DFT results

Sc8Ag4Zn3Cd (Fmm2) by DFT (r2SCAN) => average distance between Cd and its 14 nearest neighbours 3.143 angstrom
ordered MgZn1.5Cd0.5Hf (No. 69) by DFT (r2SCAN) => average distance between Cd and its 14 nearest neighbours 3.063 angstrom